Computed values

* tetragonal moly disilicide (MoSi2) (I4/mmm), (001) cleavage through a layer of substitutional P on Si sites, C11b structure, P sheet of 2.44 nm⁻² or 1 per 4 primitive surface cells, uncharged cell, fracture plane between atomic layers spaced 1.33 Å, Si outermost on each face: PBEsol on rescaled r²SCAN geometries (remark: not checked against measurements) change in work of separation per P solute atom vs. the undoped crystal, without surface relaxation -0.94 eV, ideal cleavage strength (rigid separation, estimated at the opening where the r2SCAN stress peaks) 34.8 GPa, relative change in cohesive strength vs. the pure crystal (estimated at the r2SCAN peak-stress separation) -3.0 %